compound & space group & functional & remark & index of refraction (n) & optical anisotropy Δn & experiment \\
\hline
scheelite-type barium tungstate & I4_1/a, tetragonal & HSEsol & of the electrons alone, at long wavelengths & 1.80 & 2.17e-05 & refractive index = 1.84 (tetragonal, at 1064 nm) \\
NiO (nickel(II) oxide) & Fm-3m, cubic & B3LYP & of the electrons alone, at long wavelengths & 2.36 & 0.000 & refractive index = 2.37 (293 K), size of the birefringence = 0.003 (at 590 nm, thin layer, single antiferromagnetic domain below Néel temperature, optic axis [111], approximate) \\
orthoferrite ytterbium ferrite & Pnma, orthorhombic & HSEsol & of the electrons alone, at long wavelengths & 2.27 & 0.0430 & size of the birefringence = 0.042 (orthorhombic perovskite, at 633 nm) \\
Sr2YTaO6 & P21/c & revPBE+D3 & of the electrons alone, at long wavelengths & 2.08 & 0.0119 & - \\